Computed values

With r²SCAN, we obtain for rhombohedral Au2Ga2ScZn2 in R-3m an Au quadrupolar coupling constant CQ (absolute value) of 120 MHz and a highest NQR transition frequency for Au of 60.2 MHz.